Simulation summary

| Formula | Case | Method | Result |
|---|---|---|---|
| gaseous SnH2(SiH3) | name: dihydrido(silyl)tin | ωB97M-V//ωB97X-D3(BJ) | Sn 5p share of the orbital emptied by vertical ionization 74 %; Sn 5s share of the orbital emptied by vertical ionization 9 %; H 1s share of the orbital emptied by vertical ionization 8 %; Si 3p share of the orbital emptied by vertical ionization 5 %; root-mean-square radius of the orbital emptied by vertical ionization 1.9 Å |
| gaseous SnH2(OMe2) | name: (dimethyl ether)dihydridotin | ωB97M-V//ωB97X-D3(BJ) | Sn 5p share of the orbital emptied by vertical ionization 56 %; Sn 5s share of the orbital emptied by vertical ionization 22 %; H 1s share of the orbital emptied by vertical ionization 19 %; root-mean-square radius of the orbital emptied by vertical ionization 1.8 Å |